Computed values

Within HSE06, Ga3Al19In2Sb24 (P31m) (close pair) is found to have a calculated maximum bandgap in the neighbourhood of the Fermi energy of 1.028 eV, a calculated highest occupied to lowest unoccupied eigenvalue gap of 1.028 eV and a defect–defect interaction energy (negative if attractive) of 0.073 eV.
Within PBEsol, the (100) facet of LaYO2Te (I4mm) (8.0 Å thick) is found to have an ionization potential of 2.80 eV.
Within r2SCAN-L, the point defect P_S (site 1 of 7) in Hf2Zr2S7Se (P3m1) (1 out of 28) (remark: doubtful: it includes the strain energy of another functional's geometry) is found to have an energy of substitution of 2.67 eV.
The point defect Fe_Sn in tetragonal SnO (1 out of 16) was studied in vdW-DF-cx (remark: doubtful: it includes the strain energy of another functional's geometry), where its energy of substitution equals 1.42 eV.
Within HSE06, the (11-20) facet of Ba2SrCa (R3m) (6.2 Å thick) (remark: doubtful: the cells may differ in a second way, such as a distortion that only some of them made, so their differences needn't come from the stated change) is found to have an electronic density of states near the Fermi level (within about 0.2 eV) of 1.560 states/eV per atom.
Within r2SCAN+SOC, the point defect P_i^{0} in In2BPAs2 (Imm2) (30 atoms/cell) is found to have an electronic density of states near the Fermi level (within about 0.4 eV) of 0.102 states/eV per atom.
Within r²SCAN, the point defect Au_Cd in rock-salt CdSe (1 out of 16) (remark: doubtful: a label or description may not fit the structure that was computed) is found to have an average bond length at the dopant site (6 nearest neighbors) of 2.781 Å.
TlSe-type KInS2 (I4/mcm) was studied in r²SCAN, where its electron effective mass equals 0.31 m₀.
A free-standing 2D crystal of W2STe3 (Pm) (1-layer-thick film) was studied in r2SCAN+D3(BJ) (remark: doubtful), where its EA equals 4.78 eV.
The (010) facet of ZrRhAs (Pnma) (5.9 Å thick) was studied in HSE06, where its E_vac − EF equals 4.15 eV.
Within optPBE-vdW, the (100) surface of Pd8SbTe2 (C2/m) (7.1 Å film) is found to have an electronic density of states near the Fermi level (within about 0.2 eV) of 0.371 states/eV per atom.
Within LDA, the (100) facet of YZnRhGe2 (I-4m2) (8.0 Å thick) is found to have an electronic density of states near the Fermi level (within about 0.2 eV) of 0.516 states/eV per atom.
Within r2SCAN+D3(BJ)-ATM, a free-standing 2D crystal of CdI2 (R-3m) (4 layers thick) is found to have an energy of cleavage of 0.17 J/m2.
Within r²SCAN, the (11-20) facet of Pt2NiCu5 (R3m) (6.6 Å thick) (remark: doubtful) is found to have a spin polarization near the Fermi level of -14.01 %.
The (110) surface of Na4GaI5 (C2/m) (8.6 Å film) was studied in r²SCAN, where its EA equals 2.11 eV.
LaCuO3 (Pbcm) was studied in vdW-DF-C09 (remark: doubtful: it includes the strain energy of another functional's geometry), where its ΔHf equals -2.18 eV/atom.